formula, symmetry, system, functional, result
tetragonal Ca₂AlNbO₆, "I4/m, tetragonal", -, r2SCAN, mean electron mass 1.39 m_e
tetragonal Nb₂Pt, "I4/mcm, tetragonal", "+1.6% biaxial strain parallel to (001), zero out-of-plane strain", PET-MAD-S 1.6 (machine-learned potential), "energy relative to the unstrained cell 13.70 meV/atom; mean in-plane stress, positive in tension 7.611 GPa"